Calculations on the WMo(010) surface (No. 67) (8.9 Å slab) with r2SCAN (remark: doubtful: it includes the strain energy of another functional's geometry) yield a surface energy of 3.26 J/m2.

Calculations on a sheet of Bi3Sb3Se4Te5 (Cm) (2 layers) with r2SCAN+D3(BJ)-ATM (remark: doubtful) yield an electron affinity of 4.41 eV.

Calculations on substitutional Ni in Cu (No. 225) (1 out of 27) with PBE yield a lattice constant a of 3.630 Å, a mean distance from the doped site to its 12 nearest neighbours of 2.556 Å and a change in volume per atom of -0.370 %.

With HSE06, we obtain for PbS₂ (No. 140) a calculated widest gap near the Fermi level of 0.500 eV and a calculated gap between filled and empty levels of 0.500 eV.

With PBE+D3(BJ), we obtain for a 2D sheet of SbBr₃ (No. 12) (1 layer thick) a cleavage energy of 0.18 J/m2.

Calculations on the D023 ZrAl₃(100) surface (No. 139) (8.0 Å slab) with PBEsol yield a surface energy of 1.87 J/m2.

Calculations on a 2D sheet of PtSeS with GFN1-xTB (tight binding) yield a calculated band gap of 1.08 eV.

Calculations on Si₅C (No. 44) with MEAM (force field) yield a volume of 16.8 Å³/atom.